{"formula": "C14H10O4", "sg": "P2/c", "xc": "r2SCAN+rVV10", "electron effective mass m* [mₑ]": 1.40}
{"formula": "GdDyCu2O2Se2", "sg": "P4mm", "xc": "r²SCAN", "electron effective mass m* [mₑ]": 0.29}
{"formula": "GaAm3O6", "sg": "Cmc21", "xc": "r²SCAN", "electron effective mass m* [mₑ]": 25.00}
{"formula": "KPt2Te3", "sg": "#166", "xc": "r2SCAN+rVV10", "electron effective mass m* [mₑ]": 0.27}